crystal & system & theory & remark & result \\
\hline
TaN(001)/a-HfO₂/TaN(001) stack with 4.8 extra O atoms per nm² & added O atom (bonded to 1 Ta at 2.02 Å and 2 Hf at 2.12 Å; 1.9 Å into the amorphous HfO2 from the electrode's outer plane) at interstitial O (1.9 Å into the amorphous HfO2 from the electrode's outer plane) in a stack & r²SCAN ΔSCF & atoms' shifts narrowly missed their lab check; one small model of the interface; the stack has a lower, rebuilt form; includes a wider rearrangement of the stack; the oxide's binding energies are probably too high & Fermi-level-referenced O 1s binding energy (calibrated with one measured line) 530.04 eV \\
amorphous In-Zn oxide (In:Zn = 2:1) & In atom (bonded to 5 O; 2.38 Å from the defect) at an O vacancy (charge +2; the missing O was bonded to 4 In and 1 Zn; nearest metals In at 2.3 Å, In at 2.3 Å, Zn at 2.4 Å, In at 2.4 Å and In at 2.5 Å) & r2SCAN & such values missed their lab check, which had only other elements; a learned potential made the glass & ¹¹⁵In NMR quadrupolar coupling parameter C_Q 207 MHz; electric-field-gradient (EFG) asymmetry η 0.50 \\